{"formula": "the reaction cyclo[CCHCHCHCHCH]* + O* → cyclo[CCCHCHCHCH]* + OH* on Ir(100)", "xc": "harmonic transition-state theory on rev-vdW-DF2", "remark": "this method missed its lab check on barriers; the barrier may be too low, as DFT didn't follow the whole path", "base-10 logarithm of the per-site forward rate constant in s⁻¹ at 200 °C and unit coverages": 5.7, "base-10 logarithm of the per-site forward rate constant in s⁻¹ at 300 °C and unit coverages": 7.0, "base-10 logarithm of the per-site forward rate constant in s⁻¹ at 400 °C and unit coverages": 7.9, "300 °C reverse rate constant per site at unit coverages, log10(k/s⁻¹)": 4.1}
{"formula": "the reaction MoH2Cp2* → MoHCp2* + H* on Mo(321) precovered with 10.8 H per nm²", "case": "1.67 nm² cell", "xc": "harmonic transition-state theory on r2SCAN+rVV10//rev-vdW-DF2", "remark": "the same calculation in rev-vdW-DF2 missed its lab check on clean surfaces' barriers; an adsorbate's ring lies on the surface, and has nearly left its metal; may be too fast, as any rise to the separated fragments isn't counted", "log10(k_f/s⁻¹) at 200 °C": 12.5, "log10(k_f/s⁻¹) at 300 °C": 12.5, "log10(k_f/s⁻¹) at 400 °C": 12.5}
{"formula": "dissociation of adsorbed cyclo[C(CH3)(SiH2)CHCHCHCH] into adsorbed MeCp and adsorbed SiH2 on Si-terminated HfSi(210), with axes b < c < a", "xc": "harmonic transition-state theory on r2SCAN+rVV10//rev-vdW-DF2", "remark": "the same calculation in rev-vdW-DF2 missed its lab check on barriers", "log10(k_f/s⁻¹) at 200 °C": 9.8, "log10(k_f/s⁻¹) at 300 °C": 10.6, "log10(k_f/s⁻¹) at 400 °C": 11.2, "300 °C reverse rate constant per site at unit coverages, log10(k/s⁻¹)": 2.6}
{"formula": "NiSi(010) surface step SiCl3CH3(ad) → SiCl2CH3(ad) + Cl(ad) (Ni/Si-terminated, cell edges b < a < c)", "xc": "harmonic transition-state theory on r2SCAN+rVV10//rev-vdW-DF2", "remark": "the same calculation in rev-vdW-DF2 missed its lab check on barriers", "log10(k_f/s⁻¹) at 200 °C": 3.8, "log10(k_f/s⁻¹) at 300 °C": 5.3, "log10(k_f/s⁻¹) at 400 °C": 6.3, "300 °C reverse rate constant per site at unit coverages, log10(k/s⁻¹)": -5.9, "log10 of the reactive sticking probability at 300 °C": -6.8}
{"formula": "the reaction Rh(acac)(CO)2* + H* → Rh(CO)2* + Hacac* on Rh(100)", "case": "Hacac: acetylacetone (enol), acac: acetylacetonate", "xc": "harmonic transition-state theory on RPBE//rev-vdW-DF2", "remark": "DFT didn't follow the whole path", "base-10 logarithm of the per-site forward rate constant in s⁻¹ at 200 °C and unit coverages": -1.2, "base-10 logarithm of the per-site forward rate constant in s⁻¹ at 300 °C and unit coverages": 1.5, "base-10 logarithm of the per-site forward rate constant in s⁻¹ at 400 °C and unit coverages": 3.3, "300 °C reverse rate constant per site at unit coverages, log10(k/s⁻¹)": 1.4}
{"formula": "the reaction Ru(cyclo[CCHCHCHCHCH])* → Ru* + cyclo[CCHCHCHCHCH]* on Ru(10-11)", "xc": "harmonic transition-state theory on optB88-vdW//rev-vdW-DF2", "remark": "the same calculation in rev-vdW-DF2 missed its lab check on barriers; an adsorbate's ring lies on the surface, and has nearly left its metal", "log10(k_f/s⁻¹) at 200 °C": 8.2, "log10(k_f/s⁻¹) at 300 °C": 9.1, "log10(k_f/s⁻¹) at 400 °C": 9.7}
{"formula": "surface reaction CH3NC(CH3)O(ads) + O(ads) → CH3C(O)NCH2(ads) + OH(ads) on Co(0001)", "xc": "harmonic transition-state theory on r2SCAN+rVV10//rev-vdW-DF2", "remark": "the same calculation in rev-vdW-DF2 missed its lab check on barriers", "base-10 logarithm of the per-site forward rate constant in s⁻¹ at 200 °C and unit coverages": 2.0, "base-10 logarithm of the per-site forward rate constant in s⁻¹ at 300 °C and unit coverages": 3.9, "base-10 logarithm of the per-site forward rate constant in s⁻¹ at 400 °C and unit coverages": 5.2, "300 °C reverse rate constant per site at unit coverages, log10(k/s⁻¹)": 6.4}
{"formula": "surface reaction TiCl4* + SiCl3* ⟶ TiCl3* + SiCl4* on the Si/Ti-terminated Ti5Si3(0001) slab", "xc": "harmonic transition-state theory on r2SCAN+rVV10//rev-vdW-DF2", "remark": "the same calculation in rev-vdW-DF2 missed its lab check on barriers; run without spin, with rev-vdW-DF2's change with spin added; the program warned about an electronic state; a much lower path may exist; only an estimate, as no saddle converged; further bonds break past the saddle", "base-10 logarithm of the per-site forward rate constant in s⁻¹ at 200 °C and unit coverages": -9.0, "base-10 logarithm of the per-site forward rate constant in s⁻¹ at 300 °C and unit coverages": -5.1, "base-10 logarithm of the per-site forward rate constant in s⁻¹ at 400 °C and unit coverages": -2.3, "300 °C reverse rate constant per site at unit coverages, log10(k/s⁻¹)": -3.6}
{"formula": "Cu(acac)2* → Cu(acac)* + acac* step on θ-phase CuAl2(001), Al-terminated, bearing 3.8 adsorbed CH3 per nm²", "case": "1.83 nm² cell, acac: acetylacetonate", "xc": "harmonic transition-state theory on RPBE//rev-vdW-DF2", "remark": "the surface itself rearranges; an adsorbed state may be short-lived; it may split as it lands; the search may have missed a lower arrangement of the layer; may be too fast, as any rise to the separated fragments isn't counted", "log10(k_f/s⁻¹) at 200 °C": 9.2, "log10(k_f/s⁻¹) at 300 °C": 9.8, "log10(k_f/s⁻¹) at 400 °C": 10.2}
{"formula": "CH2CH* → CH2* + CH* on Co/Si-terminated CoSi2(110)", "xc": "harmonic transition-state theory on RPBE//rev-vdW-DF2", "log10(k_f/s⁻¹) at 200 °C": 0.6, "log10(k_f/s⁻¹) at 300 °C": 2.8, "log10(k_f/s⁻¹) at 400 °C": 4.3, "300 °C reverse rate constant per site at unit coverages, log10(k/s⁻¹)": 2.0}
{"formula": "cleavage of hydrogen from surface-bound CH3N(CH3)CH2CH2NCH3, with CH3N(CH3)CH2CH2NCH2 and H both staying adsorbed, on NiAl(100) terminated by aluminum", "xc": "harmonic transition-state theory on r2SCAN+rVV10//rev-vdW-DF2", "remark": "the same calculation in rev-vdW-DF2 missed its lab check on barriers; the barrier may be too low, as DFT didn't follow the whole path", "log10(k_f/s⁻¹) at 200 °C": 3.6, "log10(k_f/s⁻¹) at 300 °C": 5.2, "log10(k_f/s⁻¹) at 400 °C": 6.4, "300 °C reverse rate constant per site at unit coverages, log10(k/s⁻¹)": -0.1}
{"formula": "the reaction CH3CH(CH3)N* → CH3C(CH3)N* + H* on Al-terminated Ni2Al3(10-11)", "xc": "harmonic transition-state theory on r2SCAN+rVV10//rev-vdW-DF2", "remark": "the same calculation in rev-vdW-DF2 missed its lab check on barriers", "log10(k_f/s⁻¹) at 200 °C": 6.4, "log10(k_f/s⁻¹) at 300 °C": 7.5, "log10(k_f/s⁻¹) at 400 °C": 8.4, "300 °C reverse rate constant per site at unit coverages, log10(k/s⁻¹)": 7.3}
{"formula": "reaction Me-amd* → CH3NC(CH3)NCH2* + H* on the Al/Ru-terminated RuAl(110) surface", "case": "Me-amd: N,N'-dimethylacetamidinate", "xc": "harmonic transition-state theory on r2SCAN+rVV10//rev-vdW-DF2", "remark": "the same calculation in rev-vdW-DF2 missed its lab check on barriers; the slab's lower magnetic state isn't used", "log10(k_f/s⁻¹) at 200 °C": 9.7, "log10(k_f/s⁻¹) at 300 °C": 10.2, "log10(k_f/s⁻¹) at 400 °C": 10.5, "300 °C reverse rate constant per site at unit coverages, log10(k/s⁻¹)": 2.8}
{"formula": "Ti(CH3CH(CH3)O)4(ads) → Ti(CH3CH(CH3)O)3(ads) + CH3CH(CH3)O(ads) on C54-TiSi2(111) (Si termination) precovered with 4.4 I atoms per nm²", "case": "1.82 nm² of surface per periodic cell", "xc": "harmonic transition-state theory on optB88-vdW//rev-vdW-DF2", "remark": "the same calculation in rev-vdW-DF2 missed its lab check on clean surfaces' barriers; the surface itself rearranges; the layer rearranges into a higher form than its reference, and a lower one may exist; only an estimate, as no saddle converged; may be too fast, as any rise to the separated fragments isn't counted", "log10(k_f/s⁻¹) at 200 °C": 1.8, "log10(k_f/s⁻¹) at 300 °C": 3.0, "log10(k_f/s⁻¹) at 400 °C": 3.9}
{"formula": "reaction Al(hfac)I* → Al(hfac)* + I* on Al/Cu-terminated η2-CuAl(001) (axes b < c < a)", "case": "hfac: hexafluoroacetylacetonate", "xc": "harmonic transition-state theory on RPBE//rev-vdW-DF2", "log10(k_f/s⁻¹) at 200 °C": 6.3, "log10(k_f/s⁻¹) at 300 °C": 7.4, "log10(k_f/s⁻¹) at 400 °C": 8.2, "300 °C reverse rate constant per site at unit coverages, log10(k/s⁻¹)": 10.2}
{"formula": "the reaction HCN* → CH* + N* on Si-terminated NbSi2(10-12) precovered with 3.9 Si per nm²", "case": "1.53 nm² cell", "xc": "harmonic transition-state theory on optB88-vdW//rev-vdW-DF2", "remark": "the same calculation in rev-vdW-DF2 missed its lab check on clean surfaces' barriers; the search may have missed a lower arrangement of the layer", "log10(k_f/s⁻¹) at 200 °C": 2.1, "log10(k_f/s⁻¹) at 300 °C": 4.1, "log10(k_f/s⁻¹) at 400 °C": 5.5, "log10 of the reactive sticking probability at 300 °C": -0.3}